Crystal & Functional & Remark & Nearest surface Rh distance from adsorbate B [Å] & Nearest surface Rh distance from adsorbate H [Å] & Nearest surface Rh distance from adsorbate C [Å] & Nearest surface Rh distance from adsorbate O [Å] & B–H bond distance in the adsorbate [Å] & B–O bond distance in the adsorbate [Å] \\
\hline
BHOC(CF3)(CHC(CF3)(O)) on Rh(211) & rev-vdW-DF2 & some starts fell apart, so it may be short-lived & 2.06 & 1.85 & 2.12 & 2.00 & 1.52 & 1.39 \\